Computed values

formula & space group & case & functional & remark & result \\
\hline
wurtzite gallium(III) nitride & - & Sr at the Ga position, charge +1, spin 1, about Cs symmetry, nucleus: Ga with 4 N at 1.93 to 1.95 Å, 3.33 Å from the atom with the most spin, mean of 2 alike & DD-PBE0 on HSE06 geometries & the isotropic part lacks core polarization & gallium-69 contact hyperfine constant -4.99 MHz; Ga-69 dipolar hyperfine constant A_dip (A∥ = A_iso + 2A_dip) 0.28 MHz \\
a free-standing (001) film of 6 cation layers cut from α-PbO2-type (Pbcn) GeO2 & - & indexed on a 4.3 × 5.3 × 4.8 Å cell, 2×1 cell, with 2 HF taken up on each face per 46 Å² cell & r²SCAN on r²SCAN+rVV10 geometries & not checked against measurements; sensitive to the arrangement of H & abs(E_vac(top face) − E_vac(bottom face)) 0.00 eV \\
2H-aluminium nitride & - & Zr at the Al position neighboring the N self-interstitial, in its lowest form at each charge & HSE & not checked against measurements & V_rel (q = 0) 17.3 Å^3; slope of the defect formation energy versus biaxial strain in the (001) plane (tensile positive) for charge state 0 -519 meV/%; rate of change of the formation energy with uniaxial-stress tensile strain along [100], q = 0, lowest value over orientations -189 meV/%; strain derivative of the defect formation energy for uniaxial stress along [100] (tensile strain positive), charge state 0, maximum over defect orientations -182 meV/% \\
protonolysis reaction SiH2F2(g) + H2(g) → SiH3F(g) + HF(g) & - & - & ωB97M-V//ωB97X-D3(BJ) & - & 298 K reaction enthalpy 140.1 kJ/mol; reaction Gibbs energy ΔrG at 100 °C and 1 bar 133.1 kJ/mol; reaction Gibbs energy ΔrG at 200 °C and 1 bar 131.4 kJ/mol; reaction Gibbs energy ΔrG at 300 °C and 1 bar 130.0 kJ/mol; reaction Gibbs energy ΔrG at 400 °C and 1 bar 128.6 kJ/mol \\
monoclinic zirconium oxide & P2_1/c & N at the O position neighboring Nb at the Zr position, charge -1, spin 1/2, on the O site with 4 Zr at a mean 2.21 Å, about C1 symmetry, nucleus: N with 1 Nb at 2.04 Å and 3 Zr at 2.14 to 2.21 Å, part of the defect, 2.04 Å from the atom with the most spin & HSE & - & ¹⁴N principal hyperfine coupling constant (smallest in magnitude) -1.13 MHz; ¹⁴N principal hyperfine coupling constant (middle by magnitude) -2.88 MHz; A(¹⁴N) principal value (largest in magnitude) -3.76 MHz; core-polarization contribution to the ¹⁴N isotropic hyperfine coupling constant 0.58 MHz \\
Ru at the grain boundary of a Σ3 (110) twist bicrystal of bcc Mo & - & substituting for Mo, 4.75 solute atoms per nm² & PBEsol + Landauer transport & the same calculation in r2SCAN missed its lab check on pure metals' clean boundaries; may not be converged & excess specific resistance relative to the clean boundary -0.005 fΩ m²; resistance-area product 0.736 fΩ m²; ⟨R⟩, average electron reflection probability 46.9 %; Landauer conductance per unit area 0.6365 ×10¹⁵ S/m² \\
ordered Hf0.5Zr0.5O2 & P2_1 & Pt at the Zr position, an ordered alloy, with the pure elements as reservoirs & rev-vdW-DF2 with HSE06 band edges & not checked against measurements & ΔHf (EF = E_VBM + Eg/2) 10.19 eV; defect charge state q (EF at midgap) -1 e \\
O interstitial in amorphous In-Ga-Zn-O (In:Ga:Zn = 1:1:4) & - & at a site where it rests at charge 0 as a peroxide ion, with O bonded to Zn at 2.00 Å, In at 2.20 Å, and O bonded to Zn at 1.97 Å, Zn at 1.99 Å & HSE & a learned potential made the glass; not checked against measurements, and a related check on crystals missed; the RPA puts such levels lower in energy; one site in one model; includes a lasting rearrangement of the glass & (0/-2) CTL below the CBM 0.96 eV \\
4H-SiC(000-1) with all other sites capped by H & - & reaction GeH4(g) → GeH3* + H* (dissociative adsorption) at two neighbouring top atoms (bare C and bare C), 0.98 nm² cell & rev-vdW-DF2//r²SCAN+rVV10 & r2SCAN+rVV10 missed its lab check on barriers; a lower path may exist; a spin crossing wasn't calculated; its electronic state is in doubt; the saddle covers only part of the step & transition-state energy relative to the adsorbed state 0.07 eV; transition state energy with respect to the isolated reactants -0.19 eV; activation energy of the reverse reaction 3.97 eV; Ea,overall (largest energy increase from any state to a later one) 0.07 eV \\
the gas-phase protolysis SiHI(CH3)2 + HI → SiHI2CH3 + CH4 & - & - & PW6B95-D3(BJ)//ωB97X-D3(BJ) & - & 298 K reaction enthalpy -81.9 kJ/mol \\
antimony interstitial in amorphous hydrogenated silicon, 10 at.% hydrogen & - & charge +1, mean over cells' lowest sites & r²SCAN & a learned potential made the glass & net magnetic moment (spin) 0.0 Bohr magnetons \\
F-43m GaAs with [P_As] = 1.4×10²¹ cm⁻³ (6.25% of As sites) & - & periodic array of neutral dopants, at the undoped r2SCAN lattice, no spin-orbit coupling & TASK on r²SCAN geometries & not checked against measurements & free carriers per dopant in the host bands 0.00 \\
a-Al2O3 with OH coverage of 7.2 nm⁻² & - & C atom (bonded to 3 H and O; C-O 1.47 Å; one of 2 alike) of intact adsorbed SiPh(OMe)3, coverage 0.45 per nm² & PBEsol ΔSCF on r²SCAN+rVV10 geometries & not checked against measurements; one small patch, and a learned potential made the glass; the surface is metastable, as it has a lower form & C 1s binding energy shift with respect to C bonded to 3 H and O in gaseous PhSi(OMe)3 -0.08 eV \\
ferroelectric o-phase (Pca21) ZrO2 (001) layer between two grounded Zr-terminated ZrB2 (0001) contacts & - & 8 cation planes thick, AlB2-type ZrB2 strained to fit the film, abrupt single-domain model, polarization counted from cubic fluorite & LDA on r²SCAN+rVV10 geometries & the same calculation in r2SCAN+rVV10 missed its lab check; includes any change in the interface's bonding & ΔΦB for electrons (P away from electrode − P toward electrode) 0.42 eV \\
zircon-type ZrSiO4 & - & F at the O position neighboring F at the O position, charge +1, spin 1/2, about C2 symmetry, nucleus: O with 1 Si at 1.63 Å and 2 Zr at 2.13 to 2.26 Å, 4.35 Å from the atom with the most spin, mean of 2 alike & r²SCAN on HSE06 geometries & this charge is never the stable one; in a test radical the isotropic part was over 25% off the all-electron value & ¹⁷O Fermi contact term -1.73 MHz; anisotropic ¹⁷O hyperfine coupling constant b (A∥ = a + 2b) -0.13 MHz \\
isolated Au adatom on monolayer WSe2 under 3% biaxial tensile strain & - & - & r²SCAN+rVV10 & this method missed its lab check on metal adatoms & Eb of the adatom relative to the free atom (negative = bound) -0.970 eV \\